Simulation summary

Ti3N2 (space group R3m) | DFT (PBEsol) | c-axis resistivity scaling figure of merit (ρ0λ): 13.22 10⁻¹⁶ Ω m²
Ga2SrGe2 (space group P-3m1) | DFT (PBEsol) | c-axis resistivity scaling figure of merit (ρ0λ): 59.41 10⁻¹⁶ Ω m²
MgSn5 (space group P-6m2) | DFT (r2SCAN) | c-axis resistivity scaling figure of merit (ρ0λ): 11.40 10⁻¹⁶ Ω m²
Ga2SbN2As (space group P3m1) | DFT (r2SCAN) | c-axis resistivity scaling figure of merit (ρ0λ): 983.8 10⁻¹⁶ Ω m²